Calculated properties

compound; space group; system; method; remark; result
reaction CH3C* + O* → CH2C* + OH* on the Ru(0001) surface; -; -; rev-vdW-DF2; not checked against measurements; reaction energy for separately adsorbed reactants and products 0.63 eV
isolated system of one neutral hydrogen atom and one neutral tin atom; -; collision: head-on, energy: CM frame, electronic state: lowest found; scalar-relativistic PBE0; not checked against measurements; "turning-point distance for a collision energy of 1000 eV 0.2016 Å; turning-point distance for a collision energy of 3000 eV 0.1079 Å"
gas-phase reaction CF → C + F; -; -; a collision-limit estimate on r2SCAN-D4//PBE0-D3(BJ); not checked against measurements; "log10 of an upper bound on the high-pressure rate constant in s⁻¹ at 200 °C -45.8; log10 of an upper bound on the high-pressure rate constant in s⁻¹ at 300 °C -35.1; log10 of an upper bound on the high-pressure rate constant in s⁻¹ at 400 °C -27.5"
aqueous oxidation of the Ge-Ge bond of GeH3-GeH3 (a cluster model of germanium) by H2O2; -; oxidation by a one-step mechanism, 1 mol dm⁻³ etchant, 3 explicit water molecules added; PBE0-D3(BJ)/SMD//B3LYP-D4; "this method missed its lab check; the change with temperature is unreliable; B3LYP-D4 and ωB97M-V disagree, so the saddle may be misplaced; ωB97M-V's barriers for Ge and SiGe are far above those from measured etch rates"; per-bond log10 TST rate (rate in s⁻¹) for 1 M etchant at T = 80 °C -11.6
isolated system of one neutral titanium atom and one neutral gold atom; -; most stable electronic state found within the spin-unrestricted approach; scalar-relativistic LDA; unlike r2SCAN's; "2M_S at R = 0.35 Å 1; 2M_S at R = 0.5 Å 1"
α-cristobalite SiO2(101) with 4.9 single silanols per nm²; -; "C atom (bonded to 3 H and C; 1.4 Å above the adsorbate-free surface's top heavy atom; one of 2 alike) of intact adsorbed InEt3, coverage 0.61 per nm²"; r2SCAN ΔSCF on r2SCAN+rVV10 geometries; not checked against measurements; "core-level C 1s binding-energy shift (relative to C bonded to 3 H and C in gaseous InEt3) -0.89 eV; initial-state part of the C 1s shift (relative to C bonded to 3 H and C in gaseous InEt3) -0.18 eV; final-state (screening) part of the C 1s shift (relative to C bonded to 3 H and C in gaseous InEt3) -0.71 eV"
gaseous Si(OH)2(OMe)⁺; -; singlet, cation of: dihydroxo(methoxo)silicon; ωB97X-D3(BJ); -; zero-point energy 1.980 eV
SrTiO3/BaZrO3 superlattice (perovskite structure, (110) orientation); -; period of 2 + 2 cation layers, stress-free P2 structure, a ≤ b in pseudocubic notation; r2SCAN+rVV10; "not checked against measurements; its symmetry isn't settled"; "unit-cell dimension a 4.031 Å; lattice constant b 4.037 Å; lattice parameter c 4.130 Å; Vf.u. 67.20 Å3; mean interoctahedral B–X–B bond angle 172.4 deg"
P2 adsorbed on Ir(111); -; -; rev-vdW-DF2; -; "d_min(P–Ir), adsorbate P to surface Ir 2.24 Å; phosphorus–phosphorus bond length in the adsorbate 2.34 Å"
surface dissociation step ScCl2* + * → ScCl* + Cl* on Al/Sc-terminated Al3Sc(111); -; -; harmonic transition-state theory on RPBE//rev-vdW-DF2; -; "log10(k1/s⁻¹), forward step, T = 200 °C 3.0; log10(k1/s⁻¹), forward step, T = 300 °C 4.7; log10(k1/s⁻¹), forward step, T = 400 °C 5.9; common logarithm of the rate constant of the back reaction in s⁻¹ per site, at 300 °C and unit coverages 12.5"
CF2C(O)CHC(CF3)O(a) → CF3CCHC(CF2)O(a) + O(a) on the Al-terminated (001) face of θ-CuAl2; -; -; optB88-vdW//rev-vdW-DF2; not checked against measurements; reaction energy for separately adsorbed reactants and products -1.54 eV
P in place of one Co atom 0.7 Å below the Si-terminated CoSi2(111) surface; -; -; rev-vdW-DF2; "this method missed its lab check on pure metals; the thin clean slab is slightly more stable with its upper planes slid"; "substitution energy of P for Co (P referenced to gas-phase PH3 minus 3/2 H2, Co to ferromagnetic bulk Co) 0.51 eV; segregation energy relative to the equivalent site 3.8 Å below the surface (negative if this site is favored) -0.77 eV"
the aqueous cleavage of the Ge-O bond of GeCl3-OGeH3 (a cluster model of GeO2) by H2O2 (keeping its O-O bond); -; 3 further explicit waters, etchant at 1 mol/L, associative path; LC-ωPBE-D3(BJ)/SMD//B3LYP-D4; this method missed its lab check; "Gibbs energy of activation at 25 °C taken as the largest increase from the reactants or any preceding minimum 66.5 kJ/mol; per-bond log10 TST rate (rate in s⁻¹) for 1 M etchant at T = 25 °C 1.1"
Al; Fm-3m, No. 225; Ru_Al at the (111) CTB; r2SCAN (VASP); -; relaxation volume far from the fault -7.2 Å3
ScAl7N8; Cm, No. 8; interstitial Ni, chemically ordered alloy; DD-RSH-CAM; "a lower state may be missing; this method missed its lab check on levels"; "E_ZPL (hole capture, initial charge +1) 3.21 eV; lattice reorganization energy λ (h⁺ capture, initial q = +1) 1.49 eV; PL peak position for radiative hole capture by the +1 charge state 1.72 eV; luminescence band width at 300 K for capture of a hole by the defect with charge +1 0.76 eV"
surface formed by adsorbing HF on bare MgO(100) at an areal density of 2.8 nm⁻²; -; simulation cell with a 1.41 nm² cross-section parallel to the surface; r2SCAN+rVV10; a rebuilt layer, which a real surface needn't reach; "Bader charge state (average net charge) of newly added H attached to 1 O 0.61 e; mean H-O bond length for added hydrogen bonded to 1 O 0.976 Å"
the gas-phase dissociative ionization e⁻ + SiCl2(NH2)2 → SiCl2(NH2) + NH2⁺ + 2 e⁻; -; -; r2SCAN-D4//ωB97X-D3(BJ); not checked against measurements; thermodynamic energy threshold E_thr at 0 K 15.52 eV
Si22C22O33H66 supercell representing low-k OSG (SiCOH) with one terminal methyl per Si; -; reaction Si-CH3 + H2 → Si-H + CH4 of one molecule with one Si-CH3 bond, one bond chosen for product stability, 1.85 Å long, coordination 3 O + 1 C at the attacked Si and 3 H + 1 Si at the leaving C, angles to the bond at that C 110°, 110°, 113°; transition-state theory on r2SCAN+rVV10; "not checked against measurements; the glass is a bond-switching model; other bonds change too; may be several orders of magnitude too high; no tunnelling or back reaction"; "common logarithm of the rate constant in s⁻¹ at T = 25 °C, given a molecule neighboring the bond -40.1; log10(r/s⁻¹) for the per-bond rate r at 25 °C and an equilibrium gas pressure of 1 bar -46.6"
NbOI2-type NbOCl2 monolayer; -; at +2% strain along the halogen-bridged axis with the other axis held, in a form with no polar shift, on the polar form's lattice; HSE06 on r2SCAN+rVV10 geometries; not checked against measurements; E_rel (reference: polar structure) 73.29 meV per 8-atom cell
Al2O3 bulk; R-3c; etch reaction 1/2 Al2O3(s) + 3 HCl(g) + 2 pyridine(g) → AlCl3(py)2(g) + 1.5 H2O(g) (py = pyridine); rev-vdW-DF2//r2SCAN+rVV10; only r2SCAN+rVV10 has a lab check's verdict; overall reaction energy per atom removed -0.99 eV
hexagonal La2O3; -; missing O atom adjacent to an Al-on-La substitution, lowest formation energy configuration for each q; DD-r2SCAN; not checked against measurements; "relaxation volume for q = +1, EF at the VBM -2.9 Å3; relaxation volume at charge +1, Fermi level at the bottom of the conduction band -2.4 Å3"
the reaction CH3CH2CH2CH3* → CH3CH2CH2CH2* + H* on Si-terminated NbSi2(10-12); -; -; harmonic transition-state theory on r2SCAN+rVV10//rev-vdW-DF2; "the same calculation in rev-vdW-DF2 missed its lab check on barriers; the surface itself rearranges"; "log10(k1/s⁻¹), forward step, T = 200 °C 1.4; log10(k1/s⁻¹), forward step, T = 300 °C 3.2; log10(k1/s⁻¹), forward step, T = 400 °C 4.4; common logarithm of the rate constant of the back reaction in s⁻¹ per site, at 300 °C and unit coverages -0.5; log10 of the reactive sticking probability at 300 °C -9.0"
the gas-phase reaction SiI4 → SiI2 + I2; -; -; PBE0-D3(BJ); not checked against measurements; "enthalpy change for the reaction at 298 K 285.4 kJ/mol; ΔrS(298 K, 1 bar) 179 J/(mol K)"
bare rutile TiO2(110); -; etch step CCl4(g) → CCl2 (on 1 O) + 2 Cl (each on 1 Ti) (CCl4 breaking its C-Cl bond), 1.15 nm² cell; rev-vdW-DF2//r2SCAN+rVV10; "not checked against measurements; sensitive to the slab's thickness; the saddle may be that of another motion"; "Ea from the adsorbed state 1.08 eV; transition-state energy relative to the separated reactants 0.50 eV; backward reaction barrier 2.91 eV; overall barrier height, max(Ej − Ei) for state j after state i 1.08 eV"